First-principles data

cubic Cu in Fm3̄m, (100) cleavage through a layer of substitutional Pd on Cu sites, Pd areal density 3.92 nm⁻², i.e. 1 per 4 in-plane primitive cells, uncharged cell, interlayer spacing 1.79 Å at the cut by r²SCAN+rVV10 on r²SCAN geometries (remark: not checked against measurements) -> change in rigid work of separation per Pd atom relative to the pure crystal -0.04 eV, maximum traction under rigid separation (estimated at the r2SCAN peak-traction opening) 25.5 GPa, estimated change in peak cohesive stress (σ_max − σ_max,pure)/σ_max,pure at the r2SCAN peak-traction opening 1.1 %